Calculated properties

According to PBEsol, monoclinic Ge₂N₄Si (Cc, monoclinic) (-1.5% biaxial strain in the (001) plane) (remark: doubtful) has a direction-averaged hole mass m_h (harmonic mean) of 1.330 m_e and an E(ε) − E(0) of 7.486 meV per atom.
According to PBEsol, trigonal ordered Sn₀.₁₂₅Si₀.₈₇₅C (P3m1, trigonal) has a direction-averaged hole mass m_h (harmonic mean) of 0.616 m_e.